Calculated properties

| Crystal | Symmetry | Method | Density of states within about 0.2 eV of the Fermi energy [states/eV per atom] |
|---|---|---|---|
| GaIn3As4 | #164 | HSE12s | 0.308 |